Computed values

formula & space group & system & functional & work function [eV] \\
\hline
CuGaPt$_{2}$ & I4/mmm & (100) face, 9.9 Å film & HISS+SOC & 4.92 \\